Simulation summary

Within OFR2, a (100)-oriented CuTi2H2 surface in I4/mmm (6.2 Å thick) is found to have a work function of 3.91 eV.
A film, in (100) orientation, of Nb3Ti7 (~13 Å thick, indexed on the ordered crystal's axes, outermost Ti replaced by Zr) was studied in hybrid DFT (HSE06), where its work function equals 3.45 eV.
Within DFT (r2SCAN), a (11-20)-oriented Ti2GeN surface in R-3m (6.0 Å thick) is found to have a work function of 3.69 eV.
Within DFT (PBEsol), a (001)-oriented RuV11 surface in Immm (18.7 Å thick) is found to have a work function of 4.85 eV.
Within DFT (r2SCAN), a (110)-oriented PdRhSc2 surface in P4/mmm (9.0 Å thick) is found to have a work function of 3.85 eV.
Within hybrid DFT (HSE06), a (100)-oriented D022 Ni3Ta surface (5.4 Å thick) is found to have a work function of 4.46 eV.
a (100)-oriented RuV7 surface in I4/mmm (4.2 Å thick) was studied in r²SCAN+SOC, where its work function equals 4.68 eV.
a (0001)-oriented AlGa2Pd2 surface in P-3m1 (10.3 Å thick) was studied in DFT (PBEsol), where its work function equals 4.36 eV.